Calculations on Cu26Pb (space group Fm-3m) with GGA-PBEsol yield a total magnetic moment per atom of 0.00 μ_B/atom.